First-principles data

Compound	Case	Theory	Remark	k$_{B}$ T² d ln k$_{des}$/dT for molecular desorption at 250 °C [eV]	log10(ν$_{des}$ / s⁻¹) for desorption of the intact molecule at 250 °C	log10(k$_{des}$/s⁻¹) for molecular desorption at 150 °C	log10(k$_{des}$/s⁻¹) for molecular desorption at 250 °C
methylated a-SiO$_{2}$ representing SiOCH, with surface densities of 2.8 nm⁻² for Si-CH$_{3}$ and 1.4 nm⁻² for OH	(1-ethyl-1,4-cyclohexadiene)(ethylbenzene)ruthenium adsorbed on a full inhibitor layer of acetic acid (bound by AcOH + OH* → C2H3O2* + H2O; 0.7 per nm²), slab cell with a surface area of 1.45 nm²	transition-state theory on r2SCAN+rVV10	not checked against measurements; crowded by its periodic images; one patch of a glass that a learned potential made; the slab may have a lower form; with estimated vibrations	0.67	19.1	11.0	12.6